Simulation summary

LaPtSi (space group P213) was studied in DFT-r2SCAN, where its elastic stiffness C11 equals 140 GPa, its elastic stiffness C12 equals 99.5 GPa and its elastic stiffness C44 equals 35.7 GPa.
Hf2FeCu3Al2 (space group P3m1) was studied in DFT-r2SCAN, where its elastic stiffness C11 equals 245 GPa, its elastic stiffness C12 equals 94.0 GPa, its elastic stiffness C13 equals 86.5 GPa, its elastic stiffness C33 equals 244 GPa, its elastic stiffness C44 equals 77.0 GPa and its elastic stiffness C14 equals 0.8 GPa.
SrAu8Zn4 (space group I4/mmm) was studied in DFT-r2SCAN, where its elastic stiffness C11 equals 170 GPa, its elastic stiffness C12 equals 99.0 GPa, its elastic stiffness C13 equals 81.1 GPa, its elastic stiffness C33 equals 151 GPa, its elastic stiffness C44 equals 5.9 GPa and its elastic stiffness C66 equals 24.6 GPa.
Within DFT-r2SCAN, AlSiP (space group R3m) is found to have an elastic stiffness C11 of 171 GPa, an elastic stiffness C12 of 56.5 GPa, an elastic stiffness C13 of 40.7 GPa, an elastic stiffness C33 of 197 GPa, an elastic stiffness C44 of 45.4 GPa and an elastic stiffness C14 of 3.8 GPa.
Within DFT-r2SCAN, K6InF12 (space group R-3) is found to have an elastic stiffness C15 of 0.6 GPa.
Within DFT-r2SCAN, AgBi2NbO6 (space group P21/c) is found to have an elastic stiffness C44 of 65.6 GPa, an elastic stiffness C55 of 53.9 GPa, an elastic stiffness C66 of 33.6 GPa, an elastic stiffness C15 of 4.5 GPa, an elastic stiffness C25 of -4.9 GPa and an elastic stiffness C35 of 10.9 GPa.
BaNiIn4 (space group Cmcm) was studied in DFT-r2SCAN, where its elastic stiffness C44 equals 30.7 GPa, its elastic stiffness C55 equals 41.5 GPa and its elastic stiffness C66 equals 34.8 GPa.
BaCr(AsO4)2 (space group C2/m) was studied in r²SCAN+U, where its elastic stiffness C44 equals 40.2 GPa, its elastic stiffness C55 equals 44.2 GPa, its elastic stiffness C66 equals 42.9 GPa, its elastic stiffness C15 equals -18.6 GPa, its elastic stiffness C25 equals -16.2 GPa and its elastic stiffness C35 equals -17.5 GPa.